Simulation summary

clean Rh(111) surface, surface Rh atom (bonded to 9 Rh, and to C of the adsorbate; 0.1 Å above the adsorbate-free surface's top heavy atom) beside intact adsorbed pyridine, surface concentration Γ = 1.01 nm⁻²
functional: r²SCAN+rVV10
shortest bond length Rh-Rh: 2.69 Å
longest bond length Rh-Rh: 2.74 Å
bond length Rh-C (to the adsorbate): 2.19 Å